Calculated properties

| formula | symmetry | system | theory | remark | result |
|---|---|---|---|---|---|
| Pb₂InVO₆ | P4/mmm | - | GGA-PBEsol | - | enthalpy of formation -1.59 eV atom⁻¹ |
| ordered InTe₀.₅S₀.₅ | Cm | - | PET-MAD-S 1.6 (machine-learned potential) | - | isotropic shear modulus μ (Hill approximation) 16.36 GPa; Hill Young's modulus E_H 40.18 GPa; highest Γ-point phonon frequency of the simulation cell 300.3 cm⁻¹; energy per atom referenced to the Pmn21 atomic arrangement -3.165 meV per atom; Voigt-Reuss-Hill Poisson ratio ν_VRH 0.228; aggregate compressional wave velocity V_P 2.890 km s⁻¹ |
| TiSiC₂ | P6₃mc | - | MACE-MPA-0 (machine-learned potential) | - | volume 11.6 Å3/atom |
| TiCo | Pm3̄m | P = 4 GPa | r²SCAN | - | volume 13.0 Å3/atom |
| Pt₄Ni₂Ge₂Si | Amm2 | - | PET-OMat-S (machine-learned potential) | - | wavenumber of the lowest-lying optical phonon at the Brillouin zone centre (negative if imaginary) 52.76 cm⁻¹ |
| MgSnF4 | Pmn21 | - | PET-MAD-S 1.6 (machine-learned potential) | doubtful: it includes the strain energy of another functional's geometry | enthalpy of formation -2.95 eV atom⁻¹ |
| CsSrF₃ (cesium strontium trifluoride) | Pm3̄m | - | GGA-PBE | - | volume 22.3 Å3/atom |
| CrTiCN | Cm | (001)-plane biaxial strain: +2.4% | GGA-PBEsol | - | density of states within about 0.4 eV of the Fermi energy 0.363 states/eV per atom; maximum site-projected spin moment 1.615 μB; mean in-plane stress (negative in compression) 13.49 GPa |
| Na2O | Fm-3m | - | GW (G₀W₀@LDA) | - | calculated minimum vertical band gap 4.068 eV |
| ordered CdSe₀.₅S₀.₅ | R3m | - | SevenNet-0 (machine-learned potential) | - | energy per atom referenced to the P4̄m2 atomic arrangement 2.645 meV per atom |
| HfNi2Si2 | I4/mmm | -1% uniaxial strain along [001] | GGA-PBEsol | - | volume 13.2 Å3/atom |
| ZrSi₃O₈ | Immm | - | MACE-MPA-0 (machine-learned potential) | - | volume 9.3 Å3/atom |